Calculated properties

With r2SCAN, we obtain for Ni at the Σ11 (332)[1-10] symmetric tilt grain boundary in fcc Cu (substituting on the most open Cu site, one solute atom per 1.20 nm²) (remark: this method missed its lab check) a segregation energy from a substitutional site in bulk Cu (negative if bound) of 0.14 eV.